First-principles data

Task: estimate the r²SCAN+D3(BJ) result for Cu3Li5 (P4/mmm) (constrained to the Au5Cu3 lattice).
Answer: calculated E_gap 0.00 eV